Calculated properties

Hf$_3$RuZn$_2$ [P4/mmm, no. 123] by PET-OMAD-S (machine-learned potential) -> Hill-averaged shear modulus G$_H$ 55.30 GPa, Hill-averaged Young's modulus 145.9 GPa, C$_{11}$ 194.0 GPa, C$_{12}$ 105.3 GPa, C$_{13}$ 113.9 GPa, C$_{33}$ 159.0 GPa
Sr$_2$MnI$_6$ [P$\bar{3}$1m, no. 162] by DFT (r2SCAN) (remark: doubtful: it includes the strain energy of another functional's geometry) -> formation energy per atom -1.71 eV per atom
ScNbS$_4$ [C2/m, no. 12] by DFT (r2SCAN) -> formation energy per atom -1.40 eV per atom
SrHfAs$_2$O$_8$ [P$\bar{3}$m1, no. 164] by DFT (PBEsol) -> formation energy per atom -2.21 eV per atom
CaMgO2 [P4/nmm] by DD-r2SCANH -> calculated minimum direct energy gap 6.243 eV
HfZrS$_3$Se [Cm, no. 8] by DFT-LDA -> calculated minimum direct energy gap 0.692 eV
CsRbZn2Bi2 [P-3m1] by DFT (r2SCAN) -> cell volume per atom 37.8 A^3/atom
Sr2CaSnTe2Se2 [P2/m], +3.6% shear strain between [001] and [010] by hybrid DFT (HSE06) -> calculated E$_g$ 2.28 eV
Al$_2$In$_2$PAsSb$_2$ [Fmm2, no. 42], -1% uniaxial strain along [100] by PET-OMat-S (machine-learned potential) -> lowest zone-centre optic mode frequency (negative when imaginary) 53.01 cm-1
CaIrAg [Imma, no. 74] by DFT (r2SCAN) -> calculated density 9.741 g cm⁻³, average nearest-neighbor distance 2.832 angstrom, lattice parameter a 5.268 angstrom, b 5.501 angstrom, c 8.006 angstrom, average Ag-site bond length (12 nearest neighbors) 2.978 angstrom
K$_4$SiGeP$_4$ [I222, no. 23], +2% uniaxial strain along [001], other dimensions held by HISS -> calculated minimum direct energy gap 2.527 eV
Ag$_8$Al [I4/mmm, no. 139], +3% biaxial strain in the (110) plane, other dimensions held by DFT (r2SCAN) -> lowest zone-centre optic mode frequency (negative when imaginary) 64.36 cm-1
Cd$_2$InN [P6$_3$/mmc, no. 194] by DFT-LDA -> cell volume per atom 18.1 A^3/atom
CaPdGaGe [R3m, no. 160] by rVV10 -> cell volume per atom 21.7 A^3/atom
Mg$_4$SeO$_3$ [Pm$\bar{3}$m, no. 221] by DFT (PBEsol) -> harmonic mean of the directional hole effective masses 0.618 mₑ, Hill-averaged shear modulus G$_H$ 78.53 GPa, Hill-averaged Young's modulus 190.2 GPa, maximum phonon frequency at Γ (simulation cell) 559.4 cm-1, polycrystalline Poisson's ratio ν (Hill average) 0.211, v$_L$ (polycrystal) 7.605 km/s
TiSi$_2$C$_3$ [P3m1, no. 156], at 10 GPa by MS0 -> calculated E$_g$ 1.52 eV